orthorhombic Cd3Hg2S2Te3 (space group Imm2) was studied in DFT (PBEsol), where its enthalpy of formation equals -0.34 eV/atom. cubic F6InNaRb2 (space group Fm-3m) was studied in DFT (r2SCAN), where its enthalpy of formation equals -3.02 eV/atom.